rutile (titanium(IV) oxide), iron-on-titanium substitution (Fe_{Ti}), net spin moment: 5 μB for charge -1, 4 μB for charge -2
functional: HSE06
remark: depends on the cell's size; the host also self-traps holes; such values missed their lab check
emission width at 0 K (hole capture at charge -2): 0.47 eV

AlN (aluminium nitride), aluminum interstitial (Al_{i}), net spin moment: 0 μB for charge +1, 1 μB for charge 0
functional: DD-r2SCAN
remark: such values missed their lab check
emission width at 0 K (hole capture at charge 0): 0.51 eV

C (space group Fd-3m), O on C's site, net spin 1 μB at charge -1 and 0 μB at charge -2
functional: HISS
remark: such values missed their lab check
emission width at 0 K (hole capture at charge -2): 0.24 eV

3C-carborundum, iron-on-silicon substitution (Fe_{Si}), net spin moment: 4 μB for charge 0, 5 μB for charge -1
functional: r2SCAN
remark: such values missed their lab check
emission width at 0 K (electron capture at charge 0): 0.36 eV
emission width at 0 K (hole capture at charge -1): 0.32 eV

hexagonal lanthanum(III) oxide, oxygen interstitial (O_{i}), net spin moment: 1 μB for charge +1, 0 μB for charge 0
functional: HISS
remark: one charge is never the lowest (negative U); such values missed their lab check
emission width at 0 K (electron capture at charge +1): 0.52 eV

diamond-cubic Ge (space group Fd-3m), Bi on Ge's site next to C on Ge's site, net spin 1 μB at charge 0 and 0 μB at charge -1
functional: HSE06
remark: such values missed their lab check
emission width at 0 K (hole capture at charge -1): 0.13 eV

monoclinic hafnium dioxide, oxygen–hydrogen complex (O_{i}–H_{i}), N↑ − N↓ equivalent to 1 μB at q = -2 and 0 μB at q = -3, higher-lying local minimum at q = -2
functional: DD-r2SCAN
remark: one charge is never the lowest (negative U); the pair isn't bound at some charges; the host also self-traps holes; such values missed their lab check
emission width at 0 K (hole capture at charge -3): 0.57 eV

MgO (magnesium monoxide), silver-on-magnesium substitution (Ag_{Mg}), net spin moment: 1 μB for charge 0, 0 μB for charge -1
functional: HISS
remark: such values missed their lab check
emission width at 0 K (electron capture at charge 0): 0.77 eV
emission width at 0 K (hole capture at charge -1): 0.70 eV

β-Ga2O3 (space group C2/m), Ti on Ga's site next to a vacancy of O, on the Ga site with 6 O neighbours at a mean 2.00 Å and the O site with 3 Ga neighbours at a mean 1.87 Å, net spin 1 μB at charge +2 and 0 μB at charge +1, in a metastable form at charge +2
functional: HISS
remark: one charge is never the lowest (negative U); the pair isn't bound at some charges; such values missed their lab check
emission width at 0 K (electron capture at charge +2): 0.55 eV

wurtzite GaN (space group P63mc), In on Ga's site next to a vacancy of Ga, net spin 2 μB at charge +1 and 3 μB at charge 0
functional: r2SCAN
remark: the same atoms are lower as another defect; may be a broken-symmetry spin state; the spin is unsure; such values missed their lab check
emission width at 0 K (electron capture at charge +1): 0.31 eV

InP (indium monophosphide), tungsten-on-indium substitution (W_{In}), net spin moment: 2 μB for charge +1, 1 μB for charge 0
functional: DD-r2SCAN
remark: such values missed their lab check
emission width at 0 K (hole capture at charge 0): 0.11 eV

rutile germanium oxide (space group P42/mnm, no. 136), chromium-on-germanium substitution (Cr_{Ge}), net spin moment: 2 μB for charge 0, 3 μB for charge -1
functional: HISS
remark: such values missed their lab check
emission width at 0 K (electron capture at charge 0): 0.67 eV

corundum (aluminium oxide), carbon-on-oxygen substitution (C_{O}), net spin moment: 2 μB for charge 0, 1 μB for charge -1
functional: DD-r2SCAN
remark: such values missed their lab check
emission width at 0 K (electron capture at charge 0): 0.80 eV
emission width at 0 K (hole capture at charge -1): 0.79 eV

sinoite (disilicon dinitride oxide), vanadium-on-silicon substitution, net spin moment: 0 μB for charge +1, 1 μB for charge 0
functional: HISS
remark: such values missed their lab check
emission width at 0 K (electron capture at charge +1): 0.65 eV

α-quartz silicon(IV) oxide (space group P3221, no. 154), lithium–carbon complex (Li_{i}–C_{O}), net spin moment: 0 μB for charge +3, 1 μB for charge +2
functional: r2SCAN
remark: the same atoms are lower as another defect; one charge is never the lowest (negative U); the pair isn't bound at some charges; an unsure charge correction; such values missed their lab check
emission width at 0 K (electron capture at charge +3): 0.74 eV

zinc-blende Si0.5Ge0.5 (space group F-43m, no. 216), copper-on-silicon substitution (Cu_{Si}), ordered compound, not a random alloy, M_tot(q = -1) = 0 μB, M_tot(q = -2) = 1 μB
functional: HISS
remark: the spin is unsure; such values missed their lab check
emission width at 0 K (electron capture at charge -1): 0.09 eV
emission width at 0 K (hole capture at charge -2): 0.09 eV

c-boron nitride, nitrogen monovacancy (V_{N}), net spin moment: 1 μB for charge 0, 0 μB for charge -1
functional: HSE06
remark: such values missed their lab check
emission width at 0 K (hole capture at charge -1): 0.87 eV

ordered Hf0.5Zr0.5O2 (space group Pc, no. 7), yttrium-on-zirconium substitution (Y_{Zr}), net spin moment: 1 μB for charge 0, 0 μB for charge -1
functional: HISS
remark: the same atoms are lower as another defect; such values missed their lab check
emission width at 0 K (electron capture at charge 0): 0.56 eV

bixbyite indium sesquioxide, rhenium-on-indium substitution (Re_{In}), 6-coordinate In site, mean In–O bond length 2.19 Å, spin-only moments 1 μB (charge +3) and 2 μB (charge +2)
functional: HISS
remark: the host also self-traps holes; such values missed their lab check
emission width at 0 K (hole capture at charge +2): 0.50 eV

ZnTe (zinc telluride), hydrogen interstitial defect (H_{i}), net spin moment: 0 μB for charge +1, 1 μB for charge 0
functional: DD-r2SCAN
remark: one charge is never the lowest (negative U); such values missed their lab check
emission width at 0 K (hole capture at charge 0): 0.23 eV

β-Si3N4 (space group P63/m), C on Si's site next to C on Si's site, net spin 1 μB at charge +1 and 0 μB at charge 0, in a metastable form at charge 0
functional: HISS
remark: the pair isn't bound at some charges; such values missed their lab check
emission width at 0 K (electron capture at charge +1): 0.74 eV
emission width at 0 K (hole capture at charge 0): 0.75 eV

GaAs (gallium monoarsenide), vacancy–carbon complex (V_{Ga}–C_{As}), N↑ − N↓ equivalent to 0 μB at q = 0 and 1 μB at q = -1, higher-lying local minimum at q = -1
functional: HISS
remark: the same atoms are lower as another defect; the pair isn't bound at some charges; such values missed their lab check
emission width at 0 K (hole capture at charge -1): 0.15 eV

diamond cubic Si (space group Fd-3m), Au on Si's site next to Bi on Si's site, net spin 0 μB at charge 0 and 1 μB at charge -1
functional: DD-r2SCAN
remark: the spin is unsure; such values missed their lab check
emission width at 0 K (electron capture at charge 0): 0.09 eV
emission width at 0 K (hole capture at charge -1): 0.09 eV

InGaZnO4 (indium gallium zinc oxide) (space group P2/m, no. 10), tungsten–tin complex (W_{In}–Sn_{In}), cations ordered, sites In with 6 O at a mean 2.19 Å and In with 6 O at a mean 2.19 Å, net moment 1 μB at charge +3 and 2 μB at charge +2, taken in its metastable configuration at charge +2
functional: DD-r2SCAN
remark: the pair isn't bound at some charges; such values missed their lab check
emission width at 0 K (hole capture at charge +2): 0.53 eV

monoclinic ZrO2 (space group P21/c), Pd on Zr's site, net spin 1 μB at charge -1 and 0 μB at charge -2, in a metastable form at charge -1
functional: HISS
remark: such values missed their lab check
emission width at 0 K (electron capture at charge -1): 0.55 eV

rutile tin(IV) oxide (space group P42/mnm, no. 136), tin monovacancy (V_{Sn}), net spin moment: 2 μB for charge -2, 1 μB for charge -3
functional: r2SCAN
remark: one charge is never the lowest (negative U); such values missed their lab check
emission width at 0 K (hole capture at charge -3): 0.36 eV

cubic yttrium(III) oxide, nitrogen-on-oxygen substitution (N_{O}), net spin moment: 1 μB for charge 0, 0 μB for charge -1
functional: HSE06
remark: the host also self-traps holes; such values missed their lab check
emission width at 0 K (hole capture at charge -1): 0.52 eV

cuprite dicopper oxide, zinc-on-copper substitution (Zn_{Cu}), net spin moment: 0 μB for charge +1, 1 μB for charge 0
functional: DD-r2SCAN
remark: such values missed their lab check
emission width at 0 K (hole capture at charge 0): 0.16 eV